Simulation summary

| compound | symmetry | functional | energy of formation [eV per atom] |
|---|---|---|---|
| orthorhombic perovskite barium metaplumbate | - | r2SCAN meta-GGA | -1.92 |
| CaAl2Si2-type Cd2BaAs2 | P-3m1 | r2SCAN meta-GGA | -0.81 |
| LiSrN | P42/mmc | HSE06 hybrid DFT | -0.47 |
| paraelectric hexagonal GaYO3 | - | HSE06 hybrid DFT | -2.83 |